Ti2NCl (space group P-6m2, hexagonal) was studied in LDA, where its density of states within about 0.4 eV of the Fermi energy equals 0.589 states/eV per atom.
Within GGA-PBE, ZrNbN2 (space group Pmma, orthorhombic) is found to have a density of states within about 0.4 eV of the Fermi energy of 0.399 states/eV per atom.
Within LDA, FeNbS4 (space group P-6m2) is found to have a density of states within about 0.4 eV of the Fermi energy of 0.651 states/eV per atom, an electron spin polarization in an energy window around EF of -12.59 % and a maximum site-projected spin moment of 1.516 Bohr magnetons.
The Vac_{Ta}^{0} defect (site 2 of 2) in Ta3VO8 (space group Cmmm, orthorhombic) (cell size N_atoms = 24) was studied in GGA-PBEsol, where its density of states within about 0.4 eV of the Fermi energy equals 0.262 states/eV per atom, its electron spin polarization in an energy window around EF equals 79.29 %, its total magnetic moment per cell equals 2.994 Bohr magnetons and its maximum site-projected spin moment equals 0.931 Bohr magnetons.
Within LDA, the V_{As}^{0} defect in GaAlNAs (space group R3m, rhombohedral) (cell size N_atoms = 28) is found to have a density of states within about 0.4 eV of the Fermi energy of 0.128 states/eV per atom.
Hf2Ti2C3N (space group R3m, rhombohedral) was studied in GGA-PBEsol, where its density of states within about 0.4 eV of the Fermi energy equals 0.194 states/eV per atom.
V substituting for Cr in W2MoCrN4 (space group P-3m1) (1 in 4) was studied in vdW-DF-cx (remark: doubtful), where its density of states within about 0.4 eV of the Fermi energy equals 0.465 states/eV per atom, its electron spin polarization in an energy window around EF equals 6.03 %, its total magnetic moment per cell equals 1.334 Bohr magnetons and its maximum site-projected spin moment equals 0.936 Bohr magnetons.
HfPt2Se3S2Te (space group Cm, monoclinic) was studied in optB88-vdW (remark: doubtful), where its density of states within about 0.4 eV of the Fermi energy equals 0.198 states/eV per atom.
hexagonal copper monosulfide was studied in LDA, where its density of states within about 0.4 eV of the Fermi energy equals 0.331 states/eV per atom.
Within GGA-PBE, the H_{i}^{0} defect in SnSi9C2 (space group Cm, monoclinic) (cell size N_atoms = 36) is found to have a density of states within about 0.4 eV of the Fermi energy of 0.145 states/eV per atom.
The W_{Nb} defect in HfNbCN (space group P3m1, trigonal) (25% W doping) was studied in r²SCAN (remark: doubtful), where its density of states within about 0.4 eV of the Fermi energy equals 0.257 states/eV per atom.
The Zr_{Nb} defect (8-fold site) in Nb2W2Mo (space group Cm, monoclinic) (10% Zr doping) was studied in r²SCAN, where its density of states within about 0.4 eV of the Fermi energy equals 0.567 states/eV per atom.
Within LDA, the Mn_{Ge} defect (site 1 of 2) in R8 germanium (2.5% Mn-doped, under +2.4% (0001) epitaxial strain) is found to have a density of states within about 0.4 eV of the Fermi energy of 0.236 states/eV per atom, an electron spin polarization in an energy window around EF of 5.04 %, a total magnetic moment per cell of 3.482 Bohr magnetons and a maximum site-projected spin moment of 3.902 Bohr magnetons.
VPt3Se8 (space group P-3m1, trigonal) was studied in LDA, where its density of states within about 0.4 eV of the Fermi energy equals 0.391 states/eV per atom, its electron spin polarization in an energy window around EF equals 41.33 % and its maximum site-projected spin moment equals 1.612 Bohr magnetons.
ZrMoN2 (space group P-6, hexagonal) was studied in LDA (remark: doubtful), where its density of states within about 0.4 eV of the Fermi energy equals 0.289 states/eV per atom.
Ta3Nb3PN5 (space group C2, monoclinic) was studied in revTPSS, where its density of states within about 0.4 eV of the Fermi energy equals 0.092 states/eV per atom.